Calculated properties

## Si3CSn2 in Imm2
HSE12 results
mean density of states in a window of roughly ±0.4 eV centred on EF: 0.105 states/eV per atom

## Lu8Si5C in I-4, constrained to the Sc8Si5C lattice
optB88-vdW results
mean density of states in a window of roughly ±0.4 eV centred on EF: 0.382 states/eV per atom

## In2Al2N3Sb in Pm
SOGGA11 results
mean density of states in a window of roughly ±0.4 eV centred on EF: 0.212 states/eV per atom

## WCr2 in Fmmm
PBEsol results
mean density of states in a window of roughly ±0.4 eV centred on EF: 0.724 states/eV per atom

## AgInAl3 in I4mm
BEEF-vdW results
remark: doubtful
mean density of states in a window of roughly ±0.4 eV centred on EF: 0.310 states/eV per atom

## Ta4V2N3 in C2/m
PBEsol results
mean density of states in a window of roughly ±0.4 eV centred on EF: 0.520 states/eV per atom
modulus of rigidity (Hill average): 146.5 GPa
Young's modulus E in the Hill approximation: 376.7 GPa
highest Gamma-point phonon wavenumber of the calculated cell: 665.9 cm⁻¹
Ta2N–V2N mixing energy (P-31m endmembers as reference): 32.80 meV/atom
νH: 0.286

## BaCu in P63/mmc
r2SCAN+SOC results
mean density of states in a window of roughly ±0.4 eV centred on EF: 0.760 states/eV per atom

## Pd2In in P-1
r2SCAN results
mean density of states in a window of roughly ±0.4 eV centred on EF: 0.309 states/eV per atom

## WFe3Si2 in P4/mmm
PBEsol results
mean density of states in a window of roughly ±0.4 eV centred on EF: 0.602 states/eV per atom

## Rh5Pt in P4/mmm
HSE06 results
mean density of states in a window of roughly ±0.4 eV centred on EF: 0.962 states/eV per atom

## TiSe2 in Fd-3m, on the lattice of TiS2
PBEsol results
mean density of states in a window of roughly ±0.4 eV centred on EF: 0.321 states/eV per atom

## AlBiTe2 in C2/c
HSE06 results
mean density of states in a window of roughly ±0.4 eV centred on EF: 0.252 states/eV per atom